DFT results

HSE run on B2 RhIn, uniaxial strain ε = +1% along [111] finished: density of states within about 0.2 eV of the Fermi level = 0.345 states/eV per atom, mean Fermi velocity = 7.709 10⁵ m/s
GGA-PBEsol run on In₂B₂P₃Sb [R3m, no. 160] finished: density of states within about 0.2 eV of the Fermi level = 0.037 states/eV per atom
GGA-PBEsol run on Na [Im3̄m, no. 229] finished: density of states within about 0.2 eV of the Fermi level = 0.451 states/eV per atom, mean Fermi velocity = 10.89 10⁵ m/s, shear modulus (Hill average) = 2.85 GPa, Young's modulus (Hill average) = 7.62 GPa, elastic constant C11 = 8.79 GPa, elastic constant C12 = 7.38 GPa; vs measured: shear modulus 2.53 GPa (bcc, 298 K), Young's modulus 6.79 GPa (bcc), C11 7.32 GPa (single crystal, 298 K), C12 6.24 GPa (single crystal, 299 K, adiabatic)
DFT-LDA run on Y4Ir3Au [P4/mmm] (remark: doubtful) finished: density of states within about 0.2 eV of the Fermi level = 0.466 states/eV per atom
DFT-LDA run on NiFe [Pm3̄m, no. 221] finished: density of states within about 0.2 eV of the Fermi level = 1.589 states/eV per atom, mean Fermi velocity = 2.417 10⁵ m/s, spin polarisation near the Fermi level = -80.02 %, largest spin moment on one atom = 2.525 μB; vs measured: Fe0.5Ni0.5 (alloy, Fm-3m): ordered moment 2.6 μB (for Fe, neutron diffraction and magnetometry)
GGA-PBEsol run on SnGe₄C [Cm, no. 8], uniaxial strain ε = -0.5% along [001] finished: density of states within about 0.2 eV of the Fermi level = 0.097 states/eV per atom, energy relative to the unstrained cell = 0.153 meV/atom, uniaxial stress, positive in tension = -0.469 GPa
GGA-PBEsol run on Cd₃Mg₂Se₃Te₂ [R3m, no. 160], under 4 GPa finished: density of states within about 0.2 eV of the Fermi level = 0.154 states/eV per atom
HSE run on AlW₅ [C2/m, no. 12] finished: density of states within about 0.2 eV of the Fermi level = 0.422 states/eV per atom, shear modulus (Hill average) = 138.9 GPa, Young's modulus (Hill average) = 357.1 GPa, Poisson's ratio (Hill average) = 0.285, longitudinal speed of sound in a polycrystal = 5.255 km/s, transverse speed of sound in a polycrystal = 2.880 km/s
HSE run on NiAg₆ [I4/mmm, no. 139] finished: density of states within about 0.2 eV of the Fermi level = 0.263 states/eV per atom
optPBE-vdW run on CaCu₂AsSb [P3m1, no. 156] finished: density of states within about 0.2 eV of the Fermi level = 0.498 states/eV per atom
GGA-PBEsol run on YScIn6 [P4/mmm] finished: density of states within about 0.2 eV of the Fermi level = 0.452 states/eV per atom
r²SCAN run on RuPd₃Ge₂Si₂ [P4mm, no. 99], biaxial ε_∥ = +1.5%, (001) plane finished: density of states within about 0.2 eV of the Fermi level = 0.188 states/eV per atom, spin polarisation near the Fermi level = 15.79 %, largest spin moment on one atom = 0.617 μB, energy relative to the unstrained cell = 4.365 meV/atom, mean in-plane stress, positive in tension = 3.389 GPa